DFT results

| Crystal | Case | Method | CBM effective mass [m₀] |
|---|---|---|---|
| PbFI | freestanding sheet | DFT-LDA | 0.28 |